a 3-atom Cu cluster on Ge(100)-(2×1), with one H on each dimer atom, lowest form found, unreacted with the surface by DFT-PBEsol (remark: the same calculation in r2SCAN+rVV10 missed its lab check; an atom lies within the surface; includes the cost of raising sunken adatoms to the surface; rests on an intact structure that is metastable against reacting with the surface; the flat form isn't level) → binding energy per atom relative to isolated adatoms (positive = bound) 0.44 eV, adatom detachment energy (one atom, final state an isolated adatom) 0.76 eV